Mo(CH₂CHCH₂)(CO)(a) → Mo(CO)(a) + CH₂CHCH₂(a) on the molybdenum (321) surface by harmonic transition-state theory on r2SCAN+rVV10//rev-vdW-DF2 (remark: the same calculation in rev-vdW-DF2 missed its lab check on barriers) → 200 °C forward rate constant, log10(k/s⁻¹) 6.4, 300 °C forward rate constant, log10(k/s⁻¹) 7.5, 400 °C forward rate constant, log10(k/s⁻¹) 8.2, 300 °C reverse rate constant per site at unit coverages, log10(k/s⁻¹) 8.6
reaction AlH(acac)* → Al(acac)* + H* on Ru(0001), acac: acetylacetonate by harmonic transition-state theory on r2SCAN+rVV10//rev-vdW-DF2 (remark: the same calculation in rev-vdW-DF2 missed its lab check on barriers) → 200 °C forward rate constant, log10(k/s⁻¹) 12.9, 300 °C forward rate constant, log10(k/s⁻¹) 13.1, 400 °C forward rate constant, log10(k/s⁻¹) 13.1, 300 °C reverse rate constant per site at unit coverages, log10(k/s⁻¹) 12.6